Simulation summary

| Compound | Method | Remark | Result | measured |
|---|---|---|---|---|
| rhombohedral Pt3Te4 (0001)/trigonal MgO2H2 (0001) interface | r2SCAN+rVV10 with HSE06 band edges | this method failed a lab check: a barrier's change between two metals on one substrate | n-type barrier height 5.50 eV; p-type barrier height 1.04 eV | - |
| Mo (110) coating on In2O3 (0001) (corundum type) | r2SCAN+rVV10 with HSE06 band edges | - | n-type barrier height -1.29 eV | - |
| hexagonal AuSn (10-10)/orthorhombic SrZrO3 (010) interface | r2SCAN+rVV10 with HSE06 band edges | this method failed a lab check: a barrier's change between two metals on one substrate | n-type barrier height 1.58 eV; p-type barrier height 3.72 eV | - |
| Fm-3m Co2FeAl(110) on Pnma CaSnO3(100), fit 3 | r2SCAN+rVV10 with HSE06 band edges | this method failed a lab check: a barrier's change between two metals on one substrate | n-type barrier height 0.316 eV; p-type barrier height 3.89 eV | - |
| hexagonal NbSe2 (0001)/tetragonal SnF4 (001) interface | r2SCAN+rVV10 with HSE06 band edges | this method failed a lab check: a barrier's change between two metals on one substrate | n-type barrier height 0.0634 eV; p-type barrier height 5.48 eV | - |
| cubic Ag (100)/cubic KZnF3 (100) interface | r2SCAN+rVV10 with HSE06 band edges | this method failed a lab check: a barrier's change between two metals on one substrate | n-type barrier height 2.45 eV; p-type barrier height 3.93 eV | - |
| Pt (001) coating on SrO-terminated cubic perovskite-structured SrTiO3 (001) | r2SCAN+rVV10 with HSE06 band edges | - | n-type barrier height 1.33 eV | - |
| Rh2Si on InAs(110) | r2SCAN with HSE06 band edges | this method failed a lab check: a barrier's change between two contacts on one III–V crystal; this method failed a lab check: a barrier's change between two nitrides or other such compounds on Si or Ge | n-type barrier height -0.531 eV; p-type barrier height 0.781 eV | - |
| I4/mmm In(101) on Pm-3m SrTiO3(100) | r2SCAN+rVV10 with HSE06 band edges | this method failed a lab check: a barrier's change between two metals on one substrate | n-type barrier height 0.454 eV; p-type barrier height 2.88 eV | - |
| cubic Au (111)/cubic ZnSe (111)A interface, coincidence cell 3 | r2SCAN+rVV10 with HSE06 band edges | this method failed a lab check: a barrier's change between two metals on one substrate | n-type barrier height 1.36 eV; p-type barrier height 0.979 eV | Au on ZnSe: Schottky barrier for electrons = 1.36 eV (298 K, vacuum-cleaved surface, photoresponse), Schottky barrier for holes = 1.34 eV (interface Fermi level above valence band maximum) |
| P63/mmc Co(0001) on P42/nmc HfO2(101) | r2SCAN+rVV10 with HSE06 band edges | this method failed a lab check: a barrier's change between two metals on one substrate | n-type barrier height 2.63 eV; p-type barrier height 3.68 eV | - |
| orthorhombic HfSi2 (010)/hexagonal AlN (11-20) interface | r2SCAN+rVV10 with HSE06 band edges | this method failed a lab check: a barrier's change between two metals on one substrate | n-type barrier height 2.18 eV; p-type barrier height 3.46 eV | - |
| hexagonal Ru (0001)/hexagonal GaN (10-10) interface | r2SCAN+rVV10 with HSE06 band edges | this method failed a lab check: a barrier's change between two metals on one substrate | n-type barrier height 1.39 eV; p-type barrier height 1.81 eV | Ru on GaN: Schottky barrier for electrons = 0.73 eV (n-type, Pt/Ru bilayer contact, I-V) |
| Na on BAs(110) | r2SCAN with HSE06 band edges | this method failed a lab check: a barrier's change between two contacts on one III–V crystal; this method failed a lab check: a barrier's change between two nitrides or other such compounds on Si or Ge | n-type barrier height 1.29 eV; p-type barrier height 0.475 eV | - |
| cubic Al (100)/orthorhombic AlGaN2 (010) [wurtzite (10-10)] interface, coincidence cell 4 | r2SCAN+rVV10 with HSE06 band edges | this method failed a lab check: a barrier's change between two metals on one substrate | n-type barrier height 1.76 eV; p-type barrier height 2.62 eV | - |